Relaxed structures from a DFT study of these cases:
- a 2-atom Ni cluster on 4H-SiC(0001), with one H on each top Si atom
- a single Ni adatom on 4H-SiC(0001), with one H on each top Si atom
- a 3-atom Ni cluster on 4H-SiC(0001), with one H on each top Si atom

They can include metastable forms and reference structures, such as a clean host or a free molecule. Learned potentials proposed many of the starting structures, and made any amorphous part.

A slab (C48H24NiSi48), relaxed in r2SCAN+rVV10 with the first 36 atoms held:
121
Lattice="10.6518 0 0 -5.3259 9.2248 0 0 0 29.3" pbc="T T F"
H 0 0 2
H 5.326 0 2
H 2.663 1.537 2
H 7.989 1.537 2
H 0 3.075 2
H 5.326 3.075 2
H -2.663 4.612 2
H 2.663 4.612 2
H 0 6.15 2
H 5.326 6.15 2
H -2.663 7.687 2
H 2.663 7.687 2
C 0 0 3.098
C 5.326 0 3.098
C 2.663 1.537 3.098
C 7.989 1.537 3.098
C 0 3.075 3.098
C 5.326 3.075 3.098
C -2.663 4.612 3.098
C 2.663 4.612 3.098
C 0 6.15 3.098
C 5.326 6.15 3.098
C -2.663 7.687 3.098
C 2.663 7.687 3.098
Si 3.551 0 3.729
Si 8.876 0 3.729
Si 0.888 1.537 3.729
Si 6.214 1.537 3.729
Si -1.775 3.075 3.729
Si 3.551 3.075 3.729
Si 0.888 4.612 3.729
Si 6.214 4.612 3.729
Si -1.775 6.15 3.729
Si 3.551 6.15 3.729
Si -4.438 7.687 3.729
Si 0.888 7.687 3.729
C 3.55 0 5.619
C 8.877 0 5.615
C 0.89 1.541 5.614
C 6.214 1.537 5.619
C -1.774 3.074 5.619
C 3.551 3.075 5.619
C 0.888 4.613 5.619
C 6.216 4.609 5.614
C -1.776 6.15 5.619
C 3.551 6.149 5.615
C -4.438 7.687 5.615
C 0.884 7.687 5.614
Si 0.003 0.005 6.237
Si 5.326 0 6.248
Si 2.663 1.538 6.248
Si 7.99 1.536 6.248
Si 0.001 3.075 6.248
Si 5.327 3.074 6.248
Si -2.663 4.612 6.248
Si 2.664 4.614 6.248
Si 5.329 6.145 6.237
Si 0 6.15 6.248
Si -2.664 7.687 6.248
Si 2.658 7.687 6.237
C 0.004 0.006 8.114
C 5.326 0 8.133
C 2.663 1.538 8.133
C 7.99 1.536 8.136
C 0.001 3.075 8.133
C 5.327 3.075 8.133
C -2.663 4.612 8.133
C 2.664 4.614 8.136
C 5.33 6.144 8.114
C 0 6.15 8.133
C -2.665 7.687 8.136
C 2.656 7.687 8.114
Si 4.439 7.687 8.717
Si 1.773 0.002 8.767
Si -0.884 1.536 8.767
Si 4.439 1.538 8.768
Si 1.777 3.077 8.769
Si 7.103 3.074 8.769
Si -0.887 4.612 8.768
Si 4.441 4.614 8.767
Si 7.099 6.148 8.767
Si 1.776 6.153 8.767
Si -0.889 7.687 8.769
Si 1.776 9.222 8.767
C 4.439 7.687 10.545
C 1.775 0.006 10.67
C -0.882 1.54 10.67
C 4.439 1.537 10.661
C 1.779 3.08 10.66
C 7.105 3.07 10.66
C -0.887 4.612 10.661
C 4.444 4.61 10.67
C 7.101 6.144 10.67
C 1.771 6.153 10.67
C -0.894 7.687 10.66
C 1.771 9.221 10.671
Si 5.321 6.159 11.245
Si 2.674 7.687 11.245
Si 5.321 9.215 11.245
Si 2.665 1.544 11.281
Si 7.992 1.532 11.289
Si 0.006 3.08 11.281
Si 5.332 3.07 11.281
Si 2.666 4.617 11.289
Si 7.991 4.605 11.281
Si -0.007 6.152 11.281
Si -2.669 7.687 11.289
Si -0.007 9.223 11.281
Ni 4.438 7.687 12.585
H 2.667 1.548 12.771
H 7.985 1.545 12.777
H 0.008 3.083 12.771
H 5.334 3.067 12.771
H 2.659 4.605 12.777
H 7.993 4.602 12.771
H -0.01 6.152 12.771
H -2.654 7.687 12.777
H -0.01 9.222 12.771
H 5.258 6.269 12.874
H 2.801 7.688 12.875
H 5.257 9.106 12.874

A slab (C48H24NiSi48), relaxed in PBEsol with the first 36 atoms held:
121
Lattice="10.6518 0 0 -5.3259 9.2248 0 0 0 29.3" pbc="T T F"
H 0 0 2
H 5.326 0 2
H 2.663 1.537 2
H 7.989 1.537 2
H 0 3.075 2
H 5.326 3.075 2
H -2.663 4.612 2
H 2.663 4.612 2
H 0 6.15 2
H 5.326 6.15 2
H -2.663 7.687 2
H 2.663 7.687 2
C 0 0 3.098
C 5.326 0 3.098
C 2.663 1.537 3.098
C 7.989 1.537 3.098
C 0 3.075 3.098
C 5.326 3.075 3.098
C -2.663 4.612 3.098
C 2.663 4.612 3.098
C 0 6.15 3.098
C 5.326 6.15 3.098
C -2.663 7.687 3.098
C 2.663 7.687 3.098
Si 3.551 0 3.729
Si 8.876 0 3.729
Si 0.888 1.537 3.729
Si 6.214 1.537 3.729
Si -1.775 3.075 3.729
Si 3.551 3.075 3.729
Si 0.888 4.612 3.729
Si 6.214 4.612 3.729
Si -1.775 6.15 3.729
Si 3.551 6.15 3.729
Si -4.438 7.687 3.729
Si 0.888 7.687 3.729
C 3.55 0 5.62
C 8.876 0 5.616
C 0.89 1.541 5.614
C 6.214 1.537 5.62
C -1.775 3.074 5.62
C 3.551 3.075 5.62
C 0.888 4.613 5.62
C 6.216 4.609 5.614
C -1.776 6.15 5.62
C 3.551 6.149 5.616
C -4.438 7.687 5.616
C 0.884 7.687 5.614
Si 0.003 0.005 6.239
Si 5.326 -0.001 6.249
Si 2.663 1.538 6.249
Si 0.001 3.075 6.249
Si 5.327 3.074 6.249
Si -2.663 4.612 6.249
Si 5.329 6.145 6.239
Si 0 6.15 6.249
Si 2.658 7.687 6.239
Si 7.99 1.536 6.25
Si 2.664 4.614 6.25
Si -2.664 7.687 6.25
C 0.004 0.006 8.117
C 5.326 -0.001 8.136
C 2.663 1.538 8.136
C 7.99 1.535 8.139
C 0.001 3.075 8.136
C 5.327 3.075 8.136
C -2.663 4.612 8.136
C 2.664 4.614 8.139
C 5.33 6.143 8.117
C 0 6.15 8.136
C -2.665 7.687 8.139
C 2.656 7.687 8.117
Si 4.439 7.687 8.719
Si 1.773 0.002 8.771
Si -0.885 1.536 8.771
Si 4.439 1.537 8.771
Si 1.776 3.076 8.773
Si 7.102 3.073 8.773
Si -0.887 4.612 8.771
Si 4.441 4.614 8.771
Si 7.099 6.148 8.771
Si 1.776 6.153 8.771
Si -0.889 7.687 8.773
Si 1.776 9.222 8.771
C 4.439 7.687 10.553
C 1.776 0.006 10.675
C -0.882 1.541 10.675
C 4.439 1.537 10.665
C 1.779 3.081 10.665
C 7.105 3.069 10.665
C -0.887 4.612 10.665
C 4.444 4.609 10.675
C 7.102 6.143 10.675
C 1.77 6.153 10.675
C -0.894 7.687 10.665
C 1.77 9.222 10.675
Si 5.322 6.157 11.247
Si 2.671 7.687 11.247
Si 5.322 9.218 11.247
Si 2.666 1.546 11.286
Si 7.993 1.531 11.295
Si 0.006 3.081 11.286
Si 5.332 3.068 11.286
Si 2.667 4.618 11.295
Si 7.992 4.604 11.286
Si -0.008 6.152 11.286
Si -2.67 7.687 11.295
Si -0.008 9.223 11.286
Ni 4.438 7.687 12.586
H 7.985 1.544 12.796
H 2.669 1.55 12.789
H 0.009 3.086 12.789
H 5.335 3.063 12.789
H 2.659 4.606 12.796
H 7.995 4.599 12.789
H -0.014 6.151 12.789
H -2.655 7.687 12.796
H -0.014 9.223 12.789
H 5.252 6.277 12.894
H 2.811 7.688 12.895
H 5.253 9.097 12.894

A slab (C48H24NiSi48), relaxed in rev-vdW-DF2 with the first 36 atoms held:
121
Lattice="10.6518 0 0 -5.3259 9.2248 0 0 0 29.3" pbc="T T F"
H 0 0 2
H 5.326 0 2
H 2.663 1.537 2
H 7.989 1.537 2
H 0 3.075 2
H 5.326 3.075 2
H -2.663 4.612 2
H 2.663 4.612 2
H 0 6.15 2
H 5.326 6.15 2
H -2.663 7.687 2
H 2.663 7.687 2
C 0 0 3.098
C 5.326 0 3.098
C 2.663 1.537 3.098
C 7.989 1.537 3.098
C 0 3.075 3.098
C 5.326 3.075 3.098
C -2.663 4.612 3.098
C 2.663 4.612 3.098
C 0 6.15 3.098
C 5.326 6.15 3.098
C -2.663 7.687 3.098
C 2.663 7.687 3.098
Si 3.551 0 3.729
Si 8.876 0 3.729
Si 0.888 1.537 3.729
Si 6.214 1.537 3.729
Si -1.775 3.075 3.729
Si 3.551 3.075 3.729
Si 0.888 4.612 3.729
Si 6.214 4.612 3.729
Si -1.775 6.15 3.729
Si 3.551 6.15 3.729
Si -4.438 7.687 3.729
Si 0.888 7.687 3.729
C 3.55 0 5.626
C 8.877 0 5.623
C 0.89 1.54 5.621
C 6.214 1.536 5.626
C -1.774 3.074 5.626
C 3.551 3.075 5.626
C 0.888 4.613 5.626
C 6.216 4.609 5.621
C -1.776 6.149 5.626
C 3.551 6.15 5.623
C -4.438 7.687 5.623
C 0.884 7.687 5.621
Si 0.003 0.004 6.252
Si 5.326 -0.001 6.261
Si 2.663 1.538 6.261
Si 7.99 1.536 6.262
Si 0.001 3.075 6.261
Si 5.327 3.074 6.261
Si -2.663 4.611 6.261
Si 2.664 4.613 6.262
Si -0.001 6.15 6.261
Si 5.329 6.145 6.252
Si -2.664 7.687 6.262
Si 2.658 7.687 6.252
C 0.004 0.005 8.136
C 5.329 6.144 8.137
C 2.657 7.687 8.137
C 5.325 -0.001 8.154
C 2.663 1.538 8.154
C 7.99 1.535 8.156
C 0.001 3.075 8.154
C 5.327 3.075 8.154
C -2.663 4.611 8.154
C 2.664 4.614 8.156
C 0 6.15 8.154
C -2.665 7.687 8.156
Si 4.439 7.687 8.747
Si 1.774 0.001 8.793
Si -0.885 1.536 8.793
Si 4.439 1.537 8.794
Si 1.777 3.076 8.795
Si 7.102 3.073 8.795
Si -0.887 4.612 8.794
Si 4.441 4.613 8.793
Si 7.1 6.148 8.793
Si 1.775 6.152 8.793
Si -0.889 7.687 8.795
Si 1.775 9.222 8.793
C 4.439 7.687 10.589
C 1.775 0.005 10.703
C -0.883 1.54 10.703
C 4.438 1.537 10.694
C 1.779 3.08 10.694
C 7.105 3.069 10.694
C -0.887 4.612 10.694
C 4.443 4.61 10.703
C 7.101 6.144 10.703
C 1.771 6.153 10.703
C -0.894 7.687 10.694
C 1.771 9.222 10.703
Si 2.665 1.544 11.321
Si 7.992 1.532 11.328
Si 0.006 3.079 11.321
Si 5.331 3.07 11.321
Si 2.666 4.617 11.329
Si 7.991 4.605 11.321
Si -0.006 6.152 11.321
Si 5.322 6.157 11.285
Si -2.669 7.687 11.329
Si 2.671 7.687 11.285
Si -0.007 9.222 11.321
Si 5.322 9.218 11.285
Ni 4.438 7.687 12.663
H 2.666 1.547 12.821
H 7.985 1.544 12.826
H 0.008 3.082 12.821
H 5.334 3.068 12.821
H 2.659 4.605 12.826
H 7.991 4.602 12.821
H -0.01 6.152 12.821
H -2.655 7.687 12.826
H -0.01 9.222 12.821
H 5.269 6.248 12.922
H 2.778 7.687 12.922
H 5.269 9.125 12.922

A slab (C48H24Ni2Si48), relaxed in r2SCAN+rVV10 with the first 36 atoms held:
122
Lattice="10.6518 0 0 -5.3259 9.2248 0 0 0 29.3" pbc="T T F"
H 0 0 2
H 5.326 0 2
H 2.663 1.537 2
H 7.989 1.537 2
H 0 3.075 2
H 5.326 3.075 2
H -2.663 4.612 2
H 2.663 4.612 2
H 0 6.15 2
H 5.326 6.15 2
H -2.663 7.687 2
H 2.663 7.687 2
C 0 0 3.098
C 5.326 0 3.098
C 2.663 1.537 3.098
C 7.989 1.537 3.098
C 0 3.075 3.098
C 5.326 3.075 3.098
C -2.663 4.612 3.098
C 2.663 4.612 3.098
C 0 6.15 3.098
C 5.326 6.15 3.098
C -2.663 7.687 3.098
C 2.663 7.687 3.098
Si 3.551 0 3.729
Si 8.876 0 3.729
Si 0.888 1.537 3.729
Si 6.214 1.537 3.729
Si -1.775 3.075 3.729
Si 3.551 3.075 3.729
Si 0.888 4.612 3.729
Si 6.214 4.612 3.729
Si -1.775 6.15 3.729
Si 3.551 6.15 3.729
Si -4.438 7.687 3.729
Si 0.888 7.687 3.729
C 3.553 0.003 5.617
C 8.876 -0.001 5.618
C 0.89 1.541 5.617
C 6.215 1.535 5.619
C 3.552 3.076 5.619
C 8.877 3.071 5.617
C 0.885 4.612 5.619
C 6.216 4.609 5.613
C -1.775 6.149 5.618
C 3.547 6.149 5.613
C -4.438 7.688 5.613
C 0.884 7.686 5.617
Si 0.002 0.003 6.24
Si 2.664 1.538 6.247
Si -0.001 3.075 6.25
Si 5.328 3.072 6.245
Si 2.66 4.613 6.245
Si 7.991 4.607 6.242
Si 5.324 6.146 6.231
Si -2.662 7.691 6.24
Si 2.658 7.686 6.242
Si 0.001 9.223 6.25
Si 7.988 1.534 6.251
Si -0.002 6.147 6.251
C 0.004 0.004 8.119
C 2.664 1.539 8.131
C 7.987 1.534 8.142
C -0.003 3.075 8.138
C 5.329 3.07 8.129
C 2.658 4.612 8.129
C 7.99 4.605 8.122
C -0.002 6.146 8.142
C 5.323 6.144 8.102
C -2.661 7.692 8.119
C 2.657 7.685 8.122
C 0.003 9.222 8.138
Si 4.435 4.606 8.748
Si 7.099 6.148 8.725
Si 4.438 7.685 8.725
Si 1.776 0.001 8.761
Si 4.439 1.535 8.768
Si 9.764 1.535 8.769
Si 1.773 3.074 8.768
Si 7.101 3.075 8.772
Si -0.895 4.611 8.779
Si 1.775 6.149 8.772
Si -0.89 7.686 8.769
Si 1.778 9.218 8.779
C 4.423 4.587 10.635
C -3.543 6.144 10.573
C 4.429 7.691 10.573
C 1.782 0.01 10.666
C -0.885 1.535 10.665
C 4.442 1.534 10.659
C 1.77 3.076 10.659
C 7.102 3.074 10.677
C -0.898 4.612 10.692
C 1.774 6.15 10.677
C -0.891 7.688 10.665
C 1.78 9.215 10.692
Si 5.307 6.117 11.204
Si 2.669 1.547 11.279
Si 7.997 1.536 11.296
Si 0.001 3.07 11.29
Si 5.322 3.073 11.284
Si 2.663 4.608 11.284
Si 7.961 4.634 11.264
Si -0.005 6.156 11.296
Si -2.674 7.687 11.251
Si 2.696 7.674 11.265
Si -5.321 9.215 11.251
Si -0.005 9.223 11.29
Ni 6.883 6.33 12.687
Ni 4.703 7.589 12.687
H 5.305 0 12.779
H 2.669 1.549 12.769
H 8.005 1.55 12.785
H 0.01 3.056 12.779
H 5.302 3.074 12.771
H 2.675 4.591 12.771
H 7.82 4.798 12.825
H 0.003 6.17 12.785
H -2.619 7.589 12.841
H 2.908 7.633 12.825
H 5.219 9.214 12.841
H 5.745 6.876 13.701

A slab (C48H24Ni2Si48), relaxed in r2SCAN+rVV10 with the first 36 atoms held:
122
Lattice="10.6518 0 0 -5.3259 9.2248 0 0 0 29.3" pbc="T T F"
H 0 0 2
H 5.326 0 2
H 2.663 1.537 2
H 7.989 1.537 2
H 0 3.075 2
H 5.326 3.075 2
H -2.663 4.612 2
H 2.663 4.612 2
H 0 6.15 2
H 5.326 6.15 2
H -2.663 7.687 2
H 2.663 7.687 2
C 0 0 3.098
C 5.326 0 3.098
C 2.663 1.537 3.098
C 7.989 1.537 3.098
C 0 3.075 3.098
C 5.326 3.075 3.098
C -2.663 4.612 3.098
C 2.663 4.612 3.098
C 0 6.15 3.098
C 5.326 6.15 3.098
C -2.663 7.687 3.098
C 2.663 7.687 3.098
Si 3.551 0 3.729
Si 8.876 0 3.729
Si 0.888 1.537 3.729
Si 6.214 1.537 3.729
Si -1.775 3.075 3.729
Si 3.551 3.075 3.729
Si 0.888 4.612 3.729
Si 6.214 4.612 3.729
Si -1.775 6.15 3.729
Si 3.551 6.15 3.729
Si -4.438 7.687 3.729
Si 0.888 7.687 3.729
C 3.55 0 5.618
C 0.884 1.538 5.617
C 6.215 1.535 5.613
C -1.775 3.075 5.618
C 3.547 3.074 5.613
C 0.885 4.611 5.619
C 6.215 4.614 5.613
C 3.552 6.147 5.619
C -1.774 6.153 5.617
C -4.437 7.688 5.619
C 0.889 7.683 5.617
C 3.553 9.221 5.617
Si 2.657 1.536 6.243
Si 7.99 1.532 6.241
Si 5.324 3.076 6.232
Si -2.661 4.616 6.243
Si 2.66 4.609 6.245
Si 5.328 6.15 6.245
Si 2.664 7.684 6.248
Si 0.002 9.22 6.241
Si -0.002 3.075 6.252
Si -0.002 6.147 6.251
Si -2.663 7.688 6.252
Si -5.325 9.223 6.251
C 2.656 1.536 8.124
C 7.991 1.529 8.121
C -0.002 3.075 8.143
C 5.323 3.077 8.104
C -2.662 4.616 8.123
C 2.657 4.609 8.129
C -0.004 6.145 8.14
C 5.329 6.151 8.129
C -2.664 7.688 8.143
C 2.664 7.682 8.133
C -5.323 9.224 8.14
C 0.004 9.218 8.122
Si 4.438 1.535 8.727
Si 7.1 3.072 8.727
Si 4.434 4.615 8.749
Si 1.778 0.002 8.783
Si 9.762 1.534 8.772
Si 1.775 3.071 8.775
Si -0.895 4.609 8.782
Si 1.773 6.145 8.771
Si 7.101 6.146 8.775
Si -0.887 7.686 8.772
Si 4.44 7.685 8.771
Si 1.776 9.219 8.764
C 4.428 1.53 10.576
C 7.11 3.079 10.576
C 4.423 4.636 10.637
C 1.781 0.007 10.696
C 9.761 1.532 10.668
C 1.774 3.071 10.681
C -0.899 4.609 10.695
C -3.549 6.148 10.68
C 1.77 6.145 10.662
C -0.884 7.687 10.669
C 4.442 7.688 10.662
C 1.782 9.211 10.672
Si 5.307 3.106 11.204
Si 5.332 0.007 11.255
Si 2.696 1.548 11.271
Si 7.98 1.535 11.254
Si -0.005 3.067 11.299
Si 2.663 4.615 11.286
Si 7.962 4.59 11.271
Si 5.323 6.15 11.286
Si 0.001 6.152 11.293
Si -2.655 7.687 11.299
Si 2.669 7.675 11.283
Si 5.322 9.224 11.293
Ni 4.705 1.629 12.686
Ni 6.888 2.889 12.684
H 5.209 0.01 12.847
H 2.912 1.588 12.832
H 8.037 1.64 12.846
H 0.001 3.053 12.788
H 7.818 4.423 12.831
H 2.675 4.63 12.774
H 5.304 6.148 12.774
H 0.012 6.164 12.783
H -2.646 7.672 12.789
H 2.67 7.672 12.773
H 5.305 9.22 12.783
H 5.75 2.341 13.702

A slab (C48H24Ni2Si48), relaxed in PBEsol with the first 36 atoms held:
122
Lattice="10.6518 0 0 -5.3259 9.2248 0 0 0 29.3" pbc="T T F"
H 0 0 2
H 5.326 0 2
H 2.663 1.537 2
H 7.989 1.537 2
H 0 3.075 2
H 5.326 3.075 2
H -2.663 4.612 2
H 2.663 4.612 2
H 0 6.15 2
H 5.326 6.15 2
H -2.663 7.687 2
H 2.663 7.687 2
C 0 0 3.098
C 5.326 0 3.098
C 2.663 1.537 3.098
C 7.989 1.537 3.098
C 0 3.075 3.098
C 5.326 3.075 3.098
C -2.663 4.612 3.098
C 2.663 4.612 3.098
C 0 6.15 3.098
C 5.326 6.15 3.098
C -2.663 7.687 3.098
C 2.663 7.687 3.098
Si 3.551 0 3.729
Si 8.876 0 3.729
Si 0.888 1.537 3.729
Si 6.214 1.537 3.729
Si -1.775 3.075 3.729
Si 3.551 3.075 3.729
Si 0.888 4.612 3.729
Si 6.214 4.612 3.729
Si -1.775 6.15 3.729
Si 3.551 6.15 3.729
Si -4.438 7.687 3.729
Si 0.888 7.687 3.729
C 3.55 0 5.619
C 0.883 1.539 5.618
C 6.215 1.536 5.614
C -1.775 3.075 5.619
C 3.547 3.075 5.613
C 0.885 4.612 5.619
C 6.216 4.616 5.613
C 3.552 6.148 5.62
C -1.774 6.155 5.618
C -4.436 7.69 5.619
C 0.89 7.683 5.618
C 3.554 9.221 5.618
Si 2.657 1.538 6.244
Si 7.991 1.533 6.242
Si 5.325 3.077 6.231
Si -2.66 4.618 6.244
Si 2.659 4.611 6.246
Si 5.33 6.152 6.247
Si 2.665 7.685 6.249
Si 0.003 9.22 6.242
Si 0.002 0 6.254
Si -0.002 3.076 6.255
Si -0.001 6.148 6.254
Si -2.663 7.69 6.256
C 0.005 0.002 8.144
C 2.656 1.539 8.126
C 7.992 1.53 8.123
C -0.002 3.077 8.149
C 5.323 3.08 8.103
C -2.66 4.619 8.126
C 2.656 4.61 8.132
C -0.004 6.146 8.144
C 5.331 6.154 8.132
C -2.664 7.69 8.149
C 2.665 7.683 8.136
C 0.005 9.218 8.123
Si 4.439 1.538 8.724
Si 7.101 3.075 8.724
Si 4.434 4.619 8.747
Si 1.78 0.006 8.79
Si 9.763 1.537 8.776
Si 1.776 3.073 8.781
Si -0.895 4.612 8.79
Si -3.549 6.148 8.781
Si 1.773 6.148 8.774
Si -0.886 7.688 8.776
Si 4.441 7.688 8.774
Si 1.778 9.221 8.767
C 4.433 1.534 10.573
C 7.107 3.078 10.573
C 4.42 4.644 10.636
C 1.784 0.01 10.705
C 9.762 1.534 10.674
C 1.774 3.072 10.688
C -0.9 4.611 10.705
C -3.547 6.149 10.688
C 1.77 6.146 10.666
C -0.883 7.688 10.674
C 4.445 7.69 10.666
C 1.785 9.209 10.675
Si 5.304 3.113 11.18
Si 5.333 0.006 11.255
Si 10.648 0 11.301
Si 7.98 1.534 11.255
Si 2.701 1.551 11.28
Si -0.006 3.067 11.309
Si 2.662 4.616 11.293
Si 7.959 4.587 11.28
Si 0.002 6.153 11.301
Si 5.324 6.152 11.293
Si -2.653 7.689 11.308
Si 2.672 7.673 11.288
Ni 4.681 1.625 12.654
Ni 6.905 2.909 12.654
H 0 3.05 12.81
H 2.68 4.632 12.793
H 5.301 6.145 12.793
H 0.016 6.169 12.804
H -2.642 7.675 12.81
H 2.674 7.668 12.791
H 5.301 9.221 12.804
H 5.209 0.038 12.872
H 2.937 1.601 12.865
H 8.014 1.658 12.872
H 7.797 4.408 12.865
H 5.725 2.384 13.651

A slab (C48H24Ni2Si48), relaxed in rev-vdW-DF2 with the first 36 atoms held:
122
Lattice="10.6518 0 0 -5.3259 9.2248 0 0 0 29.3" pbc="T T F"
H 0 0 2
H 5.326 0 2
H 2.663 1.537 2
H 7.989 1.537 2
H 0 3.075 2
H 5.326 3.075 2
H -2.663 4.612 2
H 2.663 4.612 2
H 0 6.15 2
H 5.326 6.15 2
H -2.663 7.687 2
H 2.663 7.687 2
C 0 0 3.098
C 5.326 0 3.098
C 2.663 1.537 3.098
C 7.989 1.537 3.098
C 0 3.075 3.098
C 5.326 3.075 3.098
C -2.663 4.612 3.098
C 2.663 4.612 3.098
C 0 6.15 3.098
C 5.326 6.15 3.098
C -2.663 7.687 3.098
C 2.663 7.687 3.098
Si 3.551 0 3.729
Si 8.876 0 3.729
Si 0.888 1.537 3.729
Si 6.214 1.537 3.729
Si -1.775 3.075 3.729
Si 3.551 3.075 3.729
Si 0.888 4.612 3.729
Si 6.214 4.612 3.729
Si -1.775 6.15 3.729
Si 3.551 6.15 3.729
Si -4.438 7.687 3.729
Si 0.888 7.687 3.729
C 3.55 0 5.626
C 0.884 1.538 5.625
C 6.215 1.536 5.621
C -1.775 3.075 5.626
C 3.548 3.075 5.621
C 0.886 4.612 5.626
C 6.215 4.615 5.621
C 3.552 6.148 5.626
C -1.774 6.154 5.625
C -4.437 7.689 5.626
C 0.89 7.683 5.624
C 3.553 9.221 5.624
Si 5.325 3.077 6.246
Si 0.002 0 6.265
Si 2.658 1.538 6.256
Si 7.991 1.533 6.255
Si -0.001 3.076 6.266
Si -2.66 4.617 6.257
Si 2.66 4.611 6.26
Si -0.001 6.149 6.265
Si 5.329 6.152 6.26
Si -2.663 7.689 6.266
Si 2.664 7.685 6.262
Si 0.003 9.221 6.255
C 2.657 1.538 8.144
C 7.992 1.531 8.143
C 5.324 3.079 8.126
C -2.66 4.618 8.144
C 0.004 9.219 8.143
C 0.004 0.001 8.16
C -0.001 3.077 8.164
C 2.658 4.611 8.151
C -0.002 6.147 8.16
C 5.33 6.154 8.151
C -2.664 7.689 8.164
C 2.665 7.685 8.154
Si 1.779 0.005 8.808
Si -0.888 1.537 8.798
Si 4.439 1.537 8.752
Si 1.777 3.074 8.801
Si 7.102 3.075 8.752
Si -0.893 4.612 8.808
Si 4.436 4.617 8.775
Si -3.55 6.148 8.801
Si 1.774 6.149 8.797
Si -0.887 7.687 8.798
Si 4.441 7.688 8.797
Si 1.777 9.222 8.791
C 4.43 1.532 10.611
C 7.111 3.08 10.612
C 1.781 0.007 10.727
C 9.763 1.535 10.701
C 1.775 3.074 10.713
C -0.896 4.611 10.727
C 4.424 4.638 10.672
C 1.772 6.147 10.696
C -3.549 6.15 10.713
C -0.884 7.687 10.701
C 4.443 7.69 10.696
C 1.783 9.213 10.704
Si 5.309 3.104 11.24
Si 5.331 0.005 11.296
Si 10.649 0 11.334
Si 2.693 1.548 11.309
Si 7.982 1.536 11.296
Si -0.004 3.068 11.34
Si 2.663 4.616 11.329
Si 7.965 4.593 11.31
Si 0.002 6.153 11.334
Si 5.324 6.152 11.329
Si -2.655 7.688 11.34
Si 2.67 7.677 11.325
Ni 6.895 2.899 12.749
Ni 4.694 1.629 12.75
H 0.004 3.055 12.839
H 2.673 4.631 12.826
H 0.011 6.165 12.834
H 5.305 6.15 12.826
H -2.647 7.674 12.838
H 2.671 7.675 12.825
H 5.307 9.223 12.834
H 2.893 1.583 12.88
H 8.044 1.63 12.897
H 7.834 4.437 12.88
H -0.108 9.224 12.897
H 5.742 2.355 13.768

A slab (C48H24Ni3Si48), relaxed in r2SCAN+rVV10 with the first 36 atoms held:
123
Lattice="10.6518 0 0 -5.3259 9.2248 0 0 0 29.3" pbc="T T F"
H 0 0 2
H 5.326 0 2
H 2.663 1.537 2
H 7.989 1.537 2
H 0 3.075 2
H 5.326 3.075 2
H -2.663 4.612 2
H 2.663 4.612 2
H 0 6.15 2
H 5.326 6.15 2
H -2.663 7.687 2
H 2.663 7.687 2
C 0 0 3.098
C 5.326 0 3.098
C 2.663 1.537 3.098
C 7.989 1.537 3.098
C 0 3.075 3.098
C 5.326 3.075 3.098
C -2.663 4.612 3.098
C 2.663 4.612 3.098
C 0 6.15 3.098
C 5.326 6.15 3.098
C -2.663 7.687 3.098
C 2.663 7.687 3.098
Si 3.551 0 3.729
Si 8.876 0 3.729
Si 0.888 1.537 3.729
Si 6.214 1.537 3.729
Si -1.775 3.075 3.729
Si 3.551 3.075 3.729
Si 0.888 4.612 3.729
Si 6.214 4.612 3.729
Si -1.775 6.15 3.729
Si 3.551 6.15 3.729
Si -4.438 7.687 3.729
Si 0.888 7.687 3.729
C 3.545 -0.001 5.609
C 8.876 -0.001 5.619
C 0.881 1.537 5.619
C 6.217 1.542 5.609
C -1.772 3.081 5.619
C 3.551 3.074 5.619
C 0.891 4.606 5.619
C 6.217 4.617 5.618
C -1.775 6.15 5.619
C 3.554 6.143 5.619
C 0.891 7.682 5.609
C 6.207 7.687 5.619
Si 2.654 1.536 6.239
Si 7.992 1.544 6.239
Si 5.33 3.08 6.239
Si 0.004 6.142 6.239
Si -2.672 7.687 6.239
Si 2.666 7.678 6.239
Si 0 9.224 6.218
Si -0.001 3.074 6.257
Si -2.662 4.614 6.256
Si 2.664 4.609 6.255
Si 5.326 6.148 6.257
Si 5.323 9.223 6.255
C 2.65 1.535 8.117
C 7.994 1.547 8.117
C 5.332 3.084 8.117
C -2.662 4.614 8.15
C 2.663 4.609 8.15
C 0.006 6.137 8.118
C -2.677 7.686 8.117
C 2.668 7.674 8.117
C -0.001 9.223 8.08
C 5.323 9.223 8.15
C -0.001 3.074 8.152
C 5.325 6.148 8.152
Si 4.434 1.542 8.697
Si -0.892 7.679 8.698
Si 1.781 9.223 8.698
Si 9.759 1.536 8.785
Si 1.776 3.068 8.786
Si 7.1 3.072 8.775
Si -0.886 4.614 8.786
Si 4.44 4.606 8.785
Si 1.774 6.149 8.776
Si -3.55 6.152 8.786
Si 4.432 7.684 8.786
Si -3.55 9.223 8.776
C 7.121 0 10.541
C 4.428 1.555 10.541
C -0.899 7.668 10.542
C 1.775 -0.001 10.689
C 9.753 1.537 10.694
C 1.779 3.063 10.695
C 7.101 3.075 10.687
C -0.881 4.621 10.696
C 4.444 4.603 10.694
C 1.775 6.149 10.689
C -3.546 6.159 10.696
C 4.427 7.684 10.695
Si 5.326 -0.001 11.099
Si 10.647 -0.001 11.309
Si 2.701 1.523 11.27
Si 7.959 1.513 11.271
Si 5.32 3.036 11.27
Si -0.001 3.075 11.312
Si -2.661 4.615 11.31
Si 2.665 4.607 11.309
Si 5.326 6.149 11.312
Si -0.007 6.189 11.272
Si -2.626 7.7 11.272
Si 2.632 7.713 11.271
Ni 6.813 0 12.73
Ni 4.583 1.287 12.731
Ni -0.74 7.942 12.735
H 7.871 1.368 12.845
H 2.87 1.521 12.846
H 5.238 2.888 12.845
H -0.001 3.074 12.802
H 2.659 4.618 12.798
H 7.984 4.604 12.799
H 5.326 6.148 12.802
H -0.093 6.338 12.846
H -2.453 7.701 12.846
H 2.546 7.859 12.846
H -5.319 9.223 12.798
H 5.328 0.003 13.645
